Simulation summary

hexagonal BCoTi (P-62m)
functional: r²SCAN
ΔE_f: -0.7 eV per atom

Ba2AlGeSi2 (P-6m2)
functional: isotropic Eliashberg theory in PBEsol
superconducting T_c within the isotropic approximation to Eliashberg theory: 6.2 K

Li2Sn5 (P4/mbm)
functional: r2SCAN+rVV10
ΔE_f: -0.2 eV per atom

monoclinic lanthanum oxysulfate (C2/c)
functional: r2SCAN+rVV10
atomic volume: 14 A^3/atom

cubic CaH6KRh (F-43m)
functional: r²SCAN
ΔE_f: -0.5 eV per atom

hexagonal CuSbSr (P-6m2)
functional: r²SCAN
net magnetic moment μ: 0.0 Bohr magnetons per atom

tetragonal As2NdPd2 (I4/mmm)
functional: r2SCAN+rVV10
remark: 4f moments left out
net magnetic moment μ: 0.0 Bohr magnetons per atom

TeCl (R-3m)
functional: r2SCAN+D4
remark: without LO-TO splitting
highest optical phonon frequency at Γ: 240 1/cm

monoclinic BiCuO2 (P2/c)
functional: GGA-PBEsol
theoretical E_g: 0.6 eV

rhombohedral As2NaSn2 (R-3m)
functional: r2SCAN+rVV10
signed spin polarisation of the current (majority +, minority −): 0.0 %
root mean square Fermi velocity: 4.84 10⁵ m/s
smallest unscreened plasma frequency for any polarisation direction: 1.97 eV
ρ × λ: 33.9 10⁻¹⁶ Ω m²
resistivity–mean free path product along the most favorable axis: 28.4 10⁻¹⁶ Ω m²
ρ × λ (worst-case axis): 55.2 10⁻¹⁶ Ω m²

tetragonal BaN2Zr (P4/nmm)
functional: r²SCAN
electron DOS mass: 1.02 m_0
electron effective mass in the lightest direction: 0.23 m_0
interband spacing to the next-higher band at the electron band edge: 0.38 eV
hole DOS mass: 1.78 m_0
smallest principal effective mass of holes: 0.42 m_0
hole effective mass in the heaviest direction: 4.64 m_0

V10Ge3Si3 (Fmm2)
functional: r2SCAN+rVV10
signed spin polarisation of the current (majority +, minority −): 0.0 %
root mean square Fermi velocity: 1.88 10⁵ m/s
smallest unscreened plasma frequency for any polarisation direction: 1.67 eV
ρ × λ: 30.5 10⁻¹⁶ Ω m²
resistivity–mean free path product along the most favorable axis: 26.7 10⁻¹⁶ Ω m²
ρ × λ (worst-case axis): 33.5 10⁻¹⁶ Ω m²